{"compound": "monoclinic AlSe3Y", "space_group": "Pm, monoclinic", "system": "evaluated at temperature T = 600 K", "method": "r²SCAN+rVV10", "phonon frequency at which cumulative κ_lat reaches 50% of the total [cm-1]": 61, "phonon frequency at which cumulative κ_lat reaches 90% of the total [cm-1]": 152}
{"compound": "Tl5Te2Cl", "space_group": "I4/mcm", "method": "r²SCAN+rVV10", "remark": "has imaginary modes; without LO-TO splitting", "highest-frequency Γ mode without LO–TO splitting [cm-1]": 138}
{"compound": "CdGaAsS", "space_group": "R3m", "method": "HSE06+SOC", "undoped a-axis Seebeck coefficient at 900 K [μV K⁻¹]": -425, "Seebeck tensor component Scc at 900 K without doping [μV K⁻¹]": -726}
{"compound": "hexagonal Co3Ga2Sm", "space_group": "P6/mmm, hexagonal", "method": "r2SCAN", "average frequency weighted by the Sm partial VDOS [cm-1]": 101, "average frequency weighted by the Co partial VDOS [cm-1]": 177, "average frequency weighted by the Ga partial VDOS [cm-1]": 164}